Computed values

Ba0.5Sr0.5ZrO3/Ba0.5Ca0.5HfO3 on Ba0.5Sr0.5ZrO3(001); a dielectric-dependent hybrid+SOC; barrier height for holes going from Ba0.5Sr0.5ZrO3 to Ba0.5Ca0.5HfO3: 0.086 eV; theoretical band gap of Ba0.5Sr0.5ZrO3: 5.496 eV; theoretical band gap of Ba0.5Ca0.5HfO3: 6.069 eV
Be on GaP(001); r2SCAN meta-GGA; interfacial energy: 1.60 J/m^2
Cu contact to Ge (111); r2SCAN meta-GGA; interfacial energy: 0.88 J/m^2
Er5Si3 contact to Ga2AsP (001); r²SCAN with HSE06 band edges (remark: this method failed its lab check; 4f levels left out); φ_Bn: 0.61 eV; φ_Bp: 1.20 eV